First-principles data

Within r²SCAN+rVV10, Gd-doped antipolar orthorhombic Pbca HfO2 with 6.25% Gd on the cation sites and 1.56% charge-compensating O vacancies on the O sites (epitaxially strained to the (111) plane of the polar phase at 0% biaxial strain, in its own lowest-energy orientation, single Hf30Gd2O63 SQS) is found to have an effective coordination number around Gd of 6.9, a mean bond length at Gd sites of 2.315 Å, an effective coordination number around Hf of 6.7, a mean bond length at Hf sites of 2.128 Å, an effective coordination number around O of 3.4 and a mean bond length at O sites of 2.134 Å.